First-principles data

We ran PET-OMAD-S (machine-learned potential) on Mo5 Pt4 (I4/mmm, no. 139) (remark: without LO-TO splitting) and found that its ω_max(Γ) is 229 cm^-1. We ran DFT-PBEsol on VHfTaO6 (P42nm) (remark: without LO-TO splitting) and found that its ω_max(Γ) is 790 cm^-1. We ran DFT-PBEsol on Ca1 Sn1 Zn1 (Pnma, no. 62) (remark: without LO-TO splitting) and found that its ω_max(Γ) is 209 cm^-1. When Al1 Ba1 Pd1 Sr1 (R3m, no. 160) is calculated with PET-OMat-S (machine-learned potential) (remark: without LO-TO splitting), the ω_max(Γ) is 250 cm^-1. When H3 Mg1 Ni2 (Cmce, no. 64) is calculated with DFT-PBEsol (remark: without LO-TO splitting), the ω_max(Γ) is 1694 cm^-1. When TiV2C2 (R-3m) is calculated with DFT-PBEsol (remark: without LO-TO splitting), the ω_max(Γ) is 678 cm^-1. We ran DFT-PBEsol on Zr4PtSi (P4/mcc) (remark: without LO-TO splitting) and found that its ω_max(Γ) is 327 cm^-1. We ran DFT-PBEsol on Pd1 Pt8 (I4/mmm, no. 139) (remark: without LO-TO splitting) and found that its ω_max(Γ) is 191 cm^-1.